Computed values

r2SCAN+rVV10 run on Bi1 Hg1 Li2(111) [Fm-3m] finished: surface energy = 0.58 J/m²
r2SCAN+rVV10 run on Cd2 In3 Li3(114) [Immm] finished: surface energy = 0.66 J/m²
r²SCAN run on rock-salt LaO(100) [Fm-3m] finished: surface energy = 0.85 J/m²
r²SCAN run on AuBe5-type ZrCu5(331) finished: surface energy = 1.93 J/m²